## Hg3SnTe3S (Cm)
PBEsol results
density of states within about 0.4 eV of the Fermi level: 0.345 states/eV per atom